{"compound": "freestanding (111)-oriented nonpolar Pbcn ZrO2 thin film with a thickness of 5 cation layers", "system": "indexed in a 5.0 × 5.6 × 5.2 Å basis, double-sided H2O adsorption, 2 per side per 48 Å² cell", "method": "r²SCAN+rVV10", "remark": "not checked against measurements; the Pbcn crystal isn't quite a minimum; it may have no barrier to the lower form; sensitive to the arrangement of H; only metastable", "absolute value of the vacuum-level discontinuity across the film [eV]": 0.00, "Δ(E_vac − E_VBM) relative to the bare film (bulk VBM, mean of the two faces) [eV]": 0.08}
{"compound": "a parallel bilayer of SnS2 on ZrS2 midway between AbC AbC and AbC BcA stacking", "system": "sites lettered from the bottom, anions in capitals, strained to a common lattice", "method": "rev-vdW-DF2", "remark": "not checked against measurements; sensitive to the choice of valence shells", "ΔE relative to AbC AbC stacking [meV per unit cell]": 23.96, "distance from the top atomic plane of the lower layer to the bottom atomic plane of the upper layer [Å]": 3.066}
{"compound": "hydroxylated wurtzite ZnO(0001) slab carrying 5.6 bridging OH groups per square nanometer", "system": "band of the bend of OH bonded to Mo and Zn (the lower in wavenumber of 2 such; one mode per cell) at the reacting site after the step O-H* + MoO2Cl2 → O-MoO2Cl* + HCl, lateral cell size 1.1 nm²", "method": "PBEsol", "remark": "such values missed their lab check in r2SCAN+rVV10; the slab has an unscreened polarization field; the product may have lower forms", "harmonic wavenumber [1/cm]": 508}
{"compound": "adsorbed Cl on the F-saturated Si(111) surface, one F per surface Si atom", "system": "θ = 0.87 nm⁻²", "method": "r²SCAN+rVV10", "remark": "not checked against measurements; an idealized termination; a bond of the surface opens", "E_ads (negative for stable adsorption) [eV]": -1.73, "ΔE_ads relative to ½ Cl2(g) [eV]": -0.42}
{"compound": "monoclinic InGaZnO4 (indium gallium zinc oxide)", "space_group": "No. 10", "system": "substitutional Ag impurity at the Ga site, Ga and Zn ordered in rows, charge +1, spin 1/2, about Cs symmetry, nucleus: Ag with 5 O at 1.97 to 2.25 Å, part of the defect, 2.25 Å from the atom with the most spin", "method": "DD-PBE0 on HSE06 geometries", "remark": "transition-metal guests' couplings missed their lab check; the orbital term is left out, and may be large", "silver-107 anisotropic hyperfine interaction parameter b (with A∥ = a + 2b) [MHz]": -12.0}
{"compound": "reaction TaCp(CO)* → Ta(Cp)* + CO* on Si-terminated TaSi2(10-12)", "method": "rev-vdW-DF2", "remark": "this method puts whole depositions too far uphill; the surface itself rearranges", "ΔE of reaction with adsorbates at infinite separation [eV]": -0.09}
{"compound": "trilayer MoSe2–WSe2–MoSe2 stacked AbA–BcB–CbC from the bottom up", "system": "site letters run upward, cations lowercase and anions uppercase, layers constrained to equal in-plane lattice constants", "method": "r²SCAN+rVV10", "remark": "not checked against measurements", "interlayer electron transfer from layer 1 up to layer 2 [×10¹² cm⁻²]": 0.31, "interlayer electron transfer from layer 2 up to layer 3 [×10¹² cm⁻²]": 1.11}
{"compound": "non-crystalline In-Zn oxide of metal composition In:Zn = 1:3", "system": "H atom (of a hydroxyl; nearest O at 1.030 and 1.49 Å; its O has Zn at 1.95 Å (which has 4 O), Zn at 1.98 Å (4 O), In at 2.28 Å (4 O)) at interstitial H (charge -1; as a hydroxyl; nearest metals Zn at 2.3 Å, Zn at 2.3 Å, Zn at 2.4 Å, Zn at 2.5 Å and Zn at 2.7 Å)", "method": "r2SCAN", "remark": "such values missed their lab check, which had only other elements; a learned potential made the glass; it may ionize in a larger cell; metals trap two of the electrons, and in HSE06 such forms are almost never as stable as charge +1; includes a lasting rearrangement of the glass", "²H quadrupole coupling C_Q (eQV_zz/h) [MHz]": 0.133, "η (EFG)": 0.10}
{"compound": "an adlayer of CH3C on Rh(211)", "system": "1.07 nm² cell", "method": "optB88-vdW//rev-vdW-DF2", "remark": "a forced packing, past saturation", "E_form per adsorbate (mean, 12.2 nm⁻², reference states CH4(g), H2(g)) [eV]": 2.15}
{"compound": "non-crystalline HfO2 with 6.7 surface OH groups per square nanometer", "system": "reaction O-H* + Hf(OtBu)4 → O-Hf(OtBu)3* + tBuOH (Hf(OtBu)4 = tetrakis(tert-butoxo)hafnium) at a full inhibitor layer of (dimethylamino)trimethylsilane (bound by SiMe3(NMe2) + H* → SiC3H9* + C2H7N; 2.5 per nm²), lateral cell area 1.19 nm², under 10 Pa of gas", "method": "transition-state theory on rev-vdW-DF2//r²SCAN+rVV10", "remark": "not checked against measurements; a surface atom is drawn up, over an unknown barrier; crowded by its periodic images; from a constrained structure, not a true saddle; one patch of a glass that a learned potential made; the top may be a constrained point on the way into the layer; with estimated vibrations", "log10 of the net turnover frequency in s⁻¹ at 150 °C, neglecting competing reactions": -16.0, "log10 of the net turnover frequency in s⁻¹ at 250 °C, neglecting competing reactions": -14.5, "log10 of the net turnover frequency in s⁻¹ at 350 °C, neglecting competing reactions": -13.5}
{"compound": "gas-phase ion-pair formation e⁻ + MeCH=NH → HCNH⁺ + CH3⁻ + e⁻", "system": "parent molecule: ethanimine", "method": "r²SCAN-D4//ωB97X-D3(BJ)", "remark": "not checked against measurements", "thermochemical onset at 0 K [eV]": 10.96}
{"compound": "one Ni adatom on freestanding perfect 1H-MoS2 monolayer with the in-plane lattice expanded by 6% biaxially", "system": "landing site, 81 atoms in the sheet supercell", "method": "r²SCAN+rVV10", "top filled electronic level, measured from the vacuum level on the side where the atom sits [eV]": -5.74, "LUMO level, with the atom-side vacuum level as zero [eV]": -5.19}
{"compound": "polar orthorhombic HfO2 (space group 29) with a cation-site Ti fraction of 6.25%", "system": "fully relaxed (zero stress), one Hf30Ti2O64 SQS realization, single ferroelectric domain, Voigt axes 1 ∥ long lattice vector and 3 ∥ P counted from fluorite", "method": "HSE06", "remark": "not checked against measurements", "C11 [GPa]": 300, "C22 [GPa]": 401, "C33 [GPa]": 396, "C23 [GPa]": 116, "C13 [GPa]": 68, "C12 [GPa]": 105}
{"compound": "β-Si3N4(0001) surface with 6.0 NH2 and 6.0 NH groups per nm²", "system": "etch step (*N)2(*NH)SiF + CH2F2(g) → (*N)2SiF2 + *NH(CH2F) (CH2F2 breaking the Si-N back bond (to *NH)), lateral cell area of 1.50 nm²", "method": "RPBE//r²SCAN+rVV10", "remark": "not checked against measurements", "adsorption energy of the unreacted molecule (negative = exothermic) [eV]": 0.03}
{"compound": "reaction CoH(PF3)4(g) + 2 Al(CH3)2Cl(g) → CoAl(s) + Al(CH3)Cl2(g) + 4 PF3(g) + 2 CH3(g) + CH4(g)", "method": "r²SCAN+rVV10//rev-vdW-DF2", "remark": "this method missed its lab check, putting depositions too far uphill", "ΔE_elec of reaction [eV]": 4.47, "free energy change of the reaction at 200 °C, 1 bar of each gas [eV]": 0.73, "free energy change of the reaction at 300 °C, 1 bar of each gas [eV]": 0.03, "free energy change of the reaction at 400 °C, 1 bar of each gas [eV]": -0.66}
{"compound": "a free-standing (0001) film of 10 cation layers cut from wurtzite (P63mc) GaN", "system": "2×2 cell, with 3 × (OH⁻ added on the positive face and H⁺ added on the negative face) per 35 Å² cell", "method": "r²SCAN+rVV10", "remark": "not checked against measurements; sensitive to the arrangement of H", "vacuum level of the positively polarized surface relative to the negatively polarized surface [eV]": 3.08}
{"compound": "Rh(CH2CHCH2)(CO)2 adsorbed on Si-terminated MnP-type RhSi(011) (axes b < a < c)", "method": "r²SCAN+rVV10//rev-vdW-DF2", "remark": "the same calculation in rev-vdW-DF2 missed its lab check on binding energies", "harmonic free energy of adsorption at 10 Pa and 200 °C [eV]": -1.61, "harmonic free energy of adsorption at 10 Pa and 300 °C [eV]": -1.30, "harmonic free energy of adsorption at 10 Pa and 400 °C [eV]": -0.99}
{"compound": "α-quartz SiO2", "space_group": "P3221", "system": "interstitial Si, charge +2, atom: Si with 2 O at 1.62 to 1.99 Å, part of the defect", "method": "PBEsol ΔSCF on r²SCAN geometries", "remark": "such values missed their lab check; the frozen core may make Si's shifts 10 to 20% too large", "change in silicon 2p binding energy from its perfect-crystal value [eV]": 1.17}
{"compound": "zinc-blende GeSi", "space_group": "No. 216", "system": "B interstitial defect", "method": "r2SCAN", "remark": "the guest may have taken a host atom's site; this charge state isn't settled", "closest boron–silicon distance, charge state +1 [Å]": 2.06}
{"compound": "Ge on B's site beside an adatom of H in free-standing monolayer h-BN", "method": "HSE06", "remark": "such values missed their lab check", "(0/+) donor level above the valence band [eV]": -0.50, "position of the +1/0 defect transition level relative to E_vac [eV]": -7.06, "(-/0) acceptor level above the valence band [eV]": 5.76, "position of the 0/-1 defect transition level relative to E_vac [eV]": -0.80}
{"compound": "clean CoSi2(111) terminated by a Si-Co-Si trilayer", "system": "reaction H2 → H* + H*, lateral cell area: 1.10 nm²", "method": "RPBE//r²SCAN+rVV10", "remark": "not checked against measurements", "reaction energy before product desorption, relative to the separated reactants [eV]": -0.38}
{"compound": "amorphous In-Ga-Zn oxide (In:Ga:Zn = 1:3:2)", "system": "O atom (bonded to 2 Ga and 1 Zn; 3.87 Å from the defect) at interstitial H (charge -1; as a hydroxyl; nearest metals Ga at 2.4 Å, In at 2.7 Å, In at 2.8 Å, Ga at 3.1 Å and Zn at 3.4 Å)", "method": "r2SCAN", "remark": "such values missed their lab check; a learned potential made the glass; metals trap two of the electrons, and in HSE06 such forms are almost never as stable as charge +1", "oxygen-17 quadrupolar coupling C_Q [MHz]": 4.93, "η (EFG)": 0.38}
{"compound": "an isolated pair of neutral He and Ru atoms", "system": "lowest electronic state found, relative to the separate atoms", "method": "scalar-relativistic Hartree-Fock", "remark": "not checked against measurements", "two-body interaction energy at 0.3 Å separation [eV]": 792.3, "two-body interaction energy at 0.35 Å separation [eV]": 557.3, "two-body interaction energy at 0.4 Å separation [eV]": 396.7, "two-body interaction energy at 0.45 Å separation [eV]": 286.0, "two-body interaction energy at 0.5 Å separation [eV]": 209.3, "two-body interaction energy at 0.6 Å separation [eV]": 117.3}
{"compound": "FE PbTiO3 (tetragonal, P4mm, (001) orientation) between the Ir-terminated faces of two IrAl(001) electrodes shorted together", "system": "16 cation planes thick, ending in TiO2 below and PbO above, CsCl-type IrAl strained to fit the film, abrupt single-domain model, polarized toward the top interface", "method": "PBEsol on r²SCAN+rVV10 geometries", "remark": "not checked against measurements; the electrode is strained by up to 8.3%", "out-of-plane E-field in the film (negative if depolarizing) [MV/cm]": -0.1}